AlAs1−xPx (x = 0.125)/AlAs grown on GaAs(001) / HSE06 with spin–orbit coupling / conduction band step from the first layer to the second layer: 0.051 eV / valence band step from the second layer to the first layer: -0.053 eV / theoretical bandgap of the first layer: 1.974 eV / theoretical bandgap of the second layer: 1.971 eV
In0.125Ga0.875P/GaAs on GaAs(001) / HSE06 with spin–orbit coupling / conduction band step from the first layer to the second layer: -0.131 eV / valence band step from the second layer to the first layer: -0.311 eV / theoretical bandgap of the first layer: 1.747 eV / theoretical bandgap of the second layer: 1.304 eV
ZnxMg1−xSe (x = 0.9375)/Ge grown on GaAs(110) / HSE06 with spin–orbit coupling (remark: this method failed a lab check: barrier for electrons) / conduction band step from the first layer to the second layer: -0.049 eV
β-Al0.75Ga1.25O3/β-Al1.5Ga0.5O3 on β-Al0.75Ga1.25O3(001) / a dielectric-dependent hybrid with spin–orbit coupling / conduction band step from the first layer to the second layer: 0.669 eV / theoretical bandgap of the first layer: 5.937 eV / theoretical bandgap of the second layer: 6.831 eV
InxAl1−xP (x = 0.6875)/ZnS1−xSex (x = 0.875) grown on GaAs(110) / HSE06 with spin–orbit coupling (remark: this method failed a lab check: barrier for electrons) / conduction band step from the first layer to the second layer: -0.149 eV
La0.5Y0.5ScO3/LaScO3 on KTaO3(001) / a dielectric-dependent hybrid with spin–orbit coupling (remark: this method failed a lab check: barrier for electrons) / conduction band step from the first layer to the second layer: -0.091 eV
InAs1−xPx (x = 0.0625)/InAs1−xPx (x = 0.5) grown on InAs0.9375P0.0625(110) / HSE06 with spin–orbit coupling / conduction band step from the first layer to the second layer: 0.124 eV / valence band step from the second layer to the first layer: 0.134 eV / theoretical bandgap of the first layer: 0.357 eV / theoretical bandgap of the second layer: 0.615 eV
GaSb/AlAs1−xSbx (x = 0.625) grown on InAs(001) / HSE06 with spin–orbit coupling / conduction band step from the first layer to the second layer: 0.156 eV / valence band step from the second layer to the first layer: 0.591 eV / theoretical bandgap of the first layer: 0.610 eV / theoretical bandgap of the second layer: 1.357 eV
In0.0625Al0.3125Ga0.625N/AlxGa1−xN (x = 0.125) grown on GaN(0001) / HSE06 with spin–orbit coupling / conduction band step from the first layer to the second layer: -0.037 eV / theoretical bandgap of the first layer: 3.471 eV / theoretical bandgap of the second layer: 3.466 eV
In0.125Al0.1875Ga0.6875N/GaN grown on GaN(0001) / HSE06 with spin–orbit coupling / conduction band step from the first layer to the second layer: 0.161 eV / theoretical bandgap of the first layer: 2.942 eV / theoretical bandgap of the second layer: 3.223 eV
β-Al0.75In0.5Ga0.75O3/β-Al1.25In0.5Ga0.25O3 grown on β-Al0.75In0.5Ga0.75O3(−201) / a dielectric-dependent hybrid with spin–orbit coupling / conduction band step from the first layer to the second layer: 0.382 eV / theoretical bandgap of the first layer: 4.957 eV / theoretical bandgap of the second layer: 5.556 eV
KTa0.75Nb0.25O3/CaZrO3 on KTa0.75Nb0.25O3(001) / a dielectric-dependent hybrid with spin–orbit coupling (remark: this method failed a lab check: barrier for electrons) / conduction band step from the first layer to the second layer: 2.434 eV